With DFT (PBEsol), we obtain for TiZrLaKO6 (I-4) a formation energy of -3.2 eV per atom.
With DFT (PBE), we obtain for an Au substitutional on Cu (site 4 of 4) in Cu9NiPt2 (P4/mmm) (Au doping level: 5.56%) (remark: doubtful) a density of states within about 0.4 eV of the Fermi level of 0.471 states/eV per atom.
With r2SCAN meta-GGA, we obtain for the (010) surface plane of ZrHfSe4 (P2_1/m) (7.9 Å thin film) a calculated smallest direct gap of 1.093 eV.
Calculations on InGaB2N4 (Pm) with r2SCAN meta-GGA yield an electron effective mass of 0.36 electron masses.
With DFT (PBE), we obtain for the (100) surface plane of Ru2LaSi2 (I4/mmm) (8.4 Å thin film) a density of states within about 0.2 eV of the Fermi level of 0.743 states/eV per atom.
Calculations on a P substitutional on O in MgO (I4/mmm) ((001)-oriented, in-plane biaxial strain of +0.8%, 1 of 27 sites doped) with r2SCAN+D3(BJ)-ATM yield a net spin moment of the cell of 1 μB and a largest spin moment on one atom of 0.325 μB.
Calculations on NbTaN2 (Pmm2) with DFT-LDA yield a density of states within about 0.4 eV of the Fermi level of 0.100 states/eV per atom, a shear modulus (Hill average) of 249.5 GPa and a Young's modulus (Hill average) of 610.1 GPa.
With DFT (PBEsol), we obtain for H substituting for N in HfNbCN (P3m1) (1 in 9) a lattice constant a of 3.107 Å, a lattice constant c of 5.363 Å, a mean distance from the doped site to its 6 nearest neighbours of 2.284 Å and a change in volume per atom of -0.050 %.
With optB88-vdW, we obtain for a free-standing 2D crystal of BAs (P6_3/mmc) (4-layer stack) an ionization energy of 5.2 eV.
Calculations on a Sn substitutional on Sb (site 2 of 2) in AlAgSb4O12 (P2/m) (Sn doping level: 25%) with DFT (PBE) (remark: doubtful) yield a density of states within about 0.4 eV of the Fermi level of 0.187 states/eV per atom.
Experiment gives Co (fcc, Fm-3m) a work function of 5 eV. Calculations on the (110) surface plane of face-centered cubic Co (6.2 Å thin film) with DFT (PBE) yield a work function of 4.5 eV.
Calculations on a neutral Li vacancy in Li2VO2 (C2/m) (30-atom cell) with DFT (PBEsol) (remark: doubtful: the cells may differ in a second way, such as a distortion that only some of them made, so their differences needn't come from the stated change) yield a net spin moment of the cell of 0.125 μB and a largest spin moment on one atom of 2.010 μB.
With r2SCAN meta-GGA, we obtain for Al5Ga3Te3Se3S2 (Pm) (remark: doubtful: it includes the strain energy of another functional's geometry) an energy of mixing from Ga8Te3Se3S2 and Al8Te3Se3S2 in the Pm structure of -19.50 meV/atom.
With PET-MAD-S 1.6 (machine-learned potential), we obtain for NbTi2CN2 (P-3m1) a volume of 10 Å³ per atom.
When bulk CsCl (Pm-3m) is measured, the band gap is 8.3 eV. With HSE06@PBE, we obtain for the (110) surface plane of CsCl (Pm-3m) (14.0 Å thin film) a calculated band gap of 5.7 eV.
With DFT (PBEsol), we obtain for Be2TaVB2 (P-6m2) a density of states within about 0.4 eV of the Fermi level of 0.160 states/eV per atom.
With DFT (PBEsol), we obtain for a (10-10) film of AuCdSn2 (about 12 Å thick (on the ordered crystal's own axes), with Si for the outermost Sn) (remark: doubtful) a density of states within about 0.2 eV of the Fermi level of 0.401 states/eV per atom.
With DFT (PBE), we obtain for HfNbC2 (Pmmn) a formation energy of -0.8 eV per atom.
With DFT (PBEsol), we obtain for the (100) surface of ZrO2 (P42/nmc) (8.9 Å film) a mean distance to the nearest neighbour of 2.047 Å, a distance between the film's outermost nuclei of 7.287 Å and a shortest distance between two atoms of 2.005 Å.
Calculations on the (110) surface plane of CrW2HfN2 (P4mm) (6.4 Å thin film) with PET-OMat-S (machine-learned potential) yield a surface energy of 1.8 J/m².
Calculations on the (001) surface plane of orthorhombic Ta3N5 (5.2 Å thin film) with DFT (PBE) yield an electron affinity of 4.4 eV.
Calculations on ZnSiN2 (P3m1) with HSE06@PBE yield a calculated band gap of 2.0 eV.
Calculations on the (10-10) surface of hcp Fe (P63/mmc) (12.8 Å film) with DFT (PBE) (remark: doubtful) yield a mean distance to the nearest neighbour of 2.385 Å, a distance between the film's outermost nuclei of 11.15 Å and a shortest distance between two atoms of 2.361 Å.
With PBE0@PBE, we obtain for WMoCa2O8 (I-4) a calculated band gap of 6.2 eV.
With r2SCAN meta-GGA, we obtain for ThCr2Si2-type Fe2BaAs2 (remark: doubtful) a density of states within about 0.2 eV of the Fermi level of 0.612 states/eV per atom.
With DFT (PBE), we obtain for the (11-20) surface plane of TaSiC2 (P6_3mc) (8.0 Å thin film) (remark: doubtful: it includes the strain energy of another functional's geometry) a surface energy of 1.8 J/m².
Calculations on the (11-20) surface plane of ZnCdNF (P3m1) (10.2 Å thin film) with DFT (PBEsol) yield a mean distance to the nearest neighbour of 2.045 Å, a distance between the film's outermost nuclei of 8.888 Å and a shortest distance between two atoms of 1.875 Å.
Calculations on the (11-20) surface plane of AlAg (R-3m) (8.9 Å thin film) with PW91 (remark: doubtful: it includes the strain energy of another functional's geometry) yield a surface energy of 0.8 J/m².
Calculations on an As substitutional on Te (site 4 of 4) in Mo3WSe4Te4 (Pm) (As doping level: 25%) with rev-vdW-DF2 yield a lattice constant a of 5.856 Å, a lattice constant b of 3.406 Å, a lattice constant c of 13.30 Å, a mean distance from the doped site to its 3 nearest neighbours of 2.560 Å and a change in volume per atom of -3.827 %.
With r2SCAN meta-GGA, we obtain for a slab cut parallel to the (110) plane of FeCo (about 10 Å thick, with molybdenum in place of the outermost iron) a magnetic moment of 1.8 μB per atom.
With DFT (PBE), we obtain for Nb4CN4 (I4/m) a density of states within about 0.4 eV of the Fermi level of 0.233 states/eV per atom and an energy of mixing from Nb4N5 and Nb4C5 in the I4/m structure of -3.389 meV/atom.
Calculations on the (010) surface of Cu2GeSe3 (Cc) (6.0 Å film) with r2SCAN meta-GGA yield a work function of 5.3 eV.